| formula | space group | system | functional | work function [eV] | experiment |
|---|---|---|---|---|---|
| α-zirconium | P63/mmc, #194 | (0001) facet, slab thickness = 15.4 Å | GGA-PBE | 4.17 | Zr (P63/mmc): work function 4.1 eV (thermionic emission) |